Computed values

GGA-PBEsol gives ordered Ga0.6Al0.4N [R3m, rhombohedral] (+1.5% biaxial strain parallel to (0001)) a volume per atom of 11.3 Å^3/atom.
r²SCAN predicts that IrCoNi2Si4 [Pm, monoclinic] (remark: doubtful: it includes the strain energy of another functional's geometry) has a ΔHf of -0.53 eV per atom.
PET-OMat-S (machine-learned potential) predicts that TiSiC2 [R3m] has a wavenumber of the lowest-lying optical phonon at the Brillouin zone centre (negative if imaginary) of 152.0 cm^-1.
GGA-PBE gives MgZnSe2 [R-3m] (+2% uniaxial strain along [0001]) a volume per atom of 20.4 Å^3/atom.
GGA-PBEsol predicts that HfZrTi2O8 [C222, orthorhombic] (uniaxially strained by +2.4% along [001]) has a unit-cell edge length a of 5.430 Å, a unit-cell parameter b of 10.00 Å, a lattice parameter c of 5.627 Å, a density of 5.361 g cm⁻³, an average distance from each atom to its closest neighbor of 1.980 Å and a minimum distance from Zr to its nearest neighbors of 2.033 Å.
PW91 predicts that Pb2ZrTiO6 [R3m] (remark: doubtful: it includes the strain energy of another functional's geometry) has a structural energy difference relative to the Pmm2 form of 3.79 meV atom⁻¹.
r²SCAN gives NbPC [R-3m, rhombohedral] (remark: doubtful: it includes the strain energy of another functional's geometry) a ΔHf of 0.55 eV per atom.
PET-OMAD-S (machine-learned potential) predicts that AlTaO4 [Cmmm] (at 3 GPa) (remark: without LO-TO splitting) has a highest phonon wavenumber at q = 0 (without LO–TO splitting) of 846 cm^-1.